DFT results

According to hybrid DFT (HSE06), interstitial vanadium in α-Ge (at the measured lattice, charge +1, spin 2, about Td symmetry, nucleus: Ge with 4 Ge at 2.45 Å, 6.33 Å from the atom with the most spin, mean of 24 alike) (remark: a mean over unlike nuclei or directions; the isotropic part lacks core polarization) has an isotropic hyperfine coupling A<sub>iso</sub> of the ⁷³Ge nucleus of -0.43 MHz and a ⁷³Ge dipolar hyperfine constant T (A∥ = a<sub>iso</sub> + 2T) of -0.04 MHz.